Computed values

formula, symmetry, system, method, remark, minimum stable charge q_min [e]
cubic lanthanum sesquioxide, -, "W-for-La substitution, at the 24d position, 6 × O at ⟨d⟩ = 2.45 Å", HSE06, a charge may not be stable, -2
stibnite diantimony trisulfide, -, "Mo-for-Sb substitution, 4c site, 5-fold coordinated by sulfur, average site–S distance 2.70 Å", r2SCAN+rVV10 with HSE06 band edges, the carriers may be the host's own; a further charge may be stable, -2
gallium monophosphide (GaP), -, Pt in an interstitial position, HSE06, a lower state may be missing; a further charge may be stable; this method missed its lab check, 0.00
YAG (yttrium aluminium garnet), -, "Ce-for-Al substitution, 16a site, CN = 6 (O), d_avg = 1.92 Å", DD-RSH-CAM, the carriers may be the host's own; a charge may not be stable; not checked against measurements, -1
ordered Ga0.5Al0.5Sb, #115, "W in an interstitial position, chemically ordered alloy", HSE06, a lower state may be missing; this method missed its lab check, 0.00
lead zirconate titanate 50/50 (Pb2ZrTiO6), #160, Mn-for-Zr substitution, DD-RSH-CAM, the carriers may be the host's own; a charge may not be stable; a further charge may be stable; this method missed its lab check, -3
silicon carbodiimide nitride (Si2CN4), #41, Be-for-Si substitution, DD-RSH-CAM, -, -2
Al4Sb3As, P-43m, "Ta on Al's site, an ordered alloy", r2SCAN+rVV10 with HSE06 band edges, -, 0.00
Ga7AlAs8, F-43m, "Ni on Al's site, an ordered alloy", HSE06, a charge may not be stable; this method missed its lab check, -2
Zn4SeS3, P-43m, "C on S's site, an ordered alloy", r2SCAN with HSE06 band edges, -, -2
Al7BN8, Cm, "interstitial Ru, an ordered alloy", r2SCAN with HSE06 band edges, a lower state may be missing; the carriers may be the host's own; a charge may not be stable; a further charge may be stable, -2